## orthorhombic Ta2MoIr3 (Pmc21)
MS1 results
remark: doubtful: it includes the strain energy of another functional's geometry
energy relative to the composition-weighted average of MoIr and TaIr in their Pmma forms: -24.12 meV per atom

## Ta5MoIr6 (Pm)
vdW-DF2 results
remark: doubtful: it includes the strain energy of another functional's geometry
energy relative to the composition-weighted average of MoIr and TaIr in their Pmma forms: -9.526 meV per atom